DFT results

Task: estimate the DFT-LDA result for a slab cut parallel to the (100) plane of Zr4N5 (zirconium nitride) (~11 Å thick, outermost N replaced by O).
Answer: near-Fermi-level density of states (DOS, window half-width ≈ 0.2 eV) 0.192 states/eV per atom